First-principles data

Task: estimate the HSE06 result for the Ir 4f7/2 core level of IrIn$_3$ (space group Pnma, No. 62).
Answer: binding energy with respect to E$_F$ 59.24 eV

Task: estimate the r2SCAN result for the Ni 2p core level of NiTiTe2 (space group Pmna) (reference: NiAl, in space group 221).
Answer: binding energy with respect to E$_F$ 852.53 eV, core-level binding energy shift -0.27 eV, initial-state term of the binding energy shift ΔE$_B$ -0.24 eV and final-state part of the XPS binding energy shift -0.03 eV

Q: What does r2SCAN give for the O 1s core level of B-phase vanadium(IV) oxide (reference: IrO2, in space group 136)?
A: The binding energy with respect to E$_F$ is 529.44 eV, the core-level binding energy shift is -0.56 eV, the initial-state term of the binding energy shift ΔE$_B$ is -0.80 eV and the final-state part of the XPS binding energy shift is 0.24 eV.

Q: What does r2SCAN give for the Ta 4f core level of TiTaC$_2$ (space group P4/mmm, No. 123) (reference: tantalum, in space group 229)?
A: The binding energy with respect to E$_F$ is 23.32 eV, the core-level binding energy shift is 1.72 eV, the initial-state term of the binding energy shift ΔE$_B$ is 1.46 eV and the final-state part of the XPS binding energy shift is 0.26 eV.

Q: What does r2SCAN give for the P 2p core level of SrNi$_9$P$_5$ (space group P6$_3$/mmc, No. 194) (reference: CoP, in space group 62)?
A: The binding energy with respect to E$_F$ is 129.09 eV, the core-level binding energy shift is -0.41 eV, the initial-state term of the binding energy shift ΔE$_B$ is -0.49 eV and the final-state part of the XPS binding energy shift is 0.08 eV.

Q: What does r2SCAN give for the Hf 4f core level of La$_3$HfSb$_5$ (space group P6$_3$/mcm, No. 193) (reference: hafnium, in space group 194)?
A: The binding energy with respect to E$_F$ is 14.89 eV, the core-level binding energy shift is 0.69 eV, the initial-state term of the binding energy shift ΔE$_B$ is 0.67 eV and the final-state part of the XPS binding energy shift is 0.02 eV.

Q: What does r2SCAN give for the Nb 3d core level of NbReSi (space group P-62m) (reference: niobium, in space group 229)?
A: The binding energy with respect to E$_F$ is 203.68 eV, the core-level binding energy shift is 1.38 eV, the initial-state term of the binding energy shift ΔE$_B$ is 1.48 eV and the final-state part of the XPS binding energy shift is -0.10 eV.

Q: What does r2SCAN give for the Mn 2p core level of MnGaGe (space group P4/nmm, No. 129) (reference: ferromagnetic MnP, in space group 62)?
A: The binding energy with respect to E$_F$ is 638.55 eV, the core-level binding energy shift is -0.15 eV, the initial-state term of the binding energy shift ΔE$_B$ is -0.49 eV and the final-state part of the XPS binding energy shift is 0.33 eV.

Task: estimate the r2SCAN result for the Ti 2p core level of Ti4ON3 (space group Pm-3m) (reference: titanium, in space group 194).
Answer: binding energy with respect to E$_F$ 454.67 eV, core-level binding energy shift 0.87 eV, initial-state term of the binding energy shift ΔE$_B$ 1.09 eV and final-state part of the XPS binding energy shift -0.22 eV

Q: What does r2SCAN give for the Ni 2p core level of YNiCu$_4$ (space group P$\bar{6}$m2, No. 187) (reference: NiAl, in space group 221)?
A: The binding energy with respect to E$_F$ is 852.17 eV, the core-level binding energy shift is -0.63 eV, the initial-state term of the binding energy shift ΔE$_B$ is -0.44 eV and the final-state part of the XPS binding energy shift is -0.19 eV.

Q: What does r2SCAN give for the Sr 3d core level of SrAuBi2 (space group Cmcm) (reference: strontium, in space group 225)?
A: The binding energy with respect to E$_F$ is 134.10 eV, the core-level binding energy shift is -0.10 eV, the initial-state term of the binding energy shift ΔE$_B$ is -0.40 eV and the final-state part of the XPS binding energy shift is 0.30 eV.

Q: What does HSE06 give for the Sr 3d5/2 core level of alpha-strontium disilicide?
A: The binding energy with respect to E$_F$ is 132.68 eV.